monoclinic ZrO2 (P21/c), interstitial H, in its lowest form at each charge by r²SCAN (remark: not checked against measurements) => ΔV_rel (q = +1, EF = EV) -0.6 Å³, trace of the relaxation volume tensor for q = +1, EF at the CBM -0.5 Å³, strain derivative of the defect formation energy, dE_f/dε, for biaxial tension in the (001) plane, q = +1, EF at the VBM -31 meV/%, dE^f/dε under [100] uniaxial tension, charge state +1, EF = EV 29 meV/%
InGaZnO4 in the amorphous state, O atom (bonded to 2 In and 1 Ga; 3.14 Å from the defect) at an O vacancy holding two H (charge 0; as two H on metals; the missing O was bonded to 1 In, 1 Ga and 1 Zn; nearest metals Ga at 1.9 Å, Zn at 2.3 Å, In at 2.5 Å, Ga at 2.8 Å and Ga at 3.1 Å) by r²SCAN (remark: not checked against measurements; a learned potential made the glass; includes a lasting rearrangement of the glass; with the core hole its sign may differ) => initial-state O 1s core-level shift (CLS) from the mean O binding energy in the defect-free film 0.00 eV, initial-state ΔBE(O 1s) vs. the same atom without the defect 0.07 eV